DFT results

Within HSE12s, CsNaCrCl6 in P312 is found to have a calculated electronic band gap of 0.00 eV.
Within r2SCAN, CdZn4STe4 in I-4 is found to have a calculated electronic band gap of 1.65 eV.
HfSi2GeO8 in Cmmm was studied in HSE03, where its calculated electronic band gap equals 4.82 eV.
Within vdW-DF3-opt2, WC-type NbN (-3% uniaxial strain along [11-20]) is found to have a calculated electronic band gap of 0.00 eV. Measurements on unstrained NbN (phase not stated) find a band gap of 0 eV (a metal, no gap).
BaCO3 in C2/m was studied in r2SCAN, where its calculated electronic band gap equals 4.79 eV.
LaScAg2F8 in I4/mmm was studied in LDA, where its calculated electronic band gap equals 2.42 eV.
Within DD-r2SCANH, Rb2NaRhI5Br in Cm is found to have a calculated electronic band gap of 3.20 eV.
NbPd4 in I4/m (-1.5% biaxial strain in the (001) plane) was studied in r2SCAN-L, where its calculated electronic band gap equals 0.00 eV.
Zn2GaPN4 in I-4 (+3% biaxial strain in the (001) plane, other dimensions held) was studied in HSE06, where its calculated electronic band gap equals 3.37 eV.
Within LDA+U, YNi2Si2 in I4/mmm is found to have a calculated electronic band gap of 0.00 eV.
Bi3PS2 in Immm was studied in PBEsol, where its calculated electronic band gap equals 0.00 eV.
Within r2SCAN, Ce2N2S in P-3m1 is found to have a calculated electronic band gap of 1.09 eV.
Within PBEsol+D3, InAl3P4 in I-42m is found to have a calculated electronic band gap of 1.55 eV.
Within PBEsol+D3, Zn5STe4 in Imm2 is found to have a calculated electronic band gap of 1.07 eV.
Within HISS+SOC, SnGe2Si6C in Cm is found to have a calculated electronic band gap of 1.15 eV.
CuTi2Sb3 in P-4m2 was studied in HSE06, where its calculated electronic band gap equals 0.00 eV.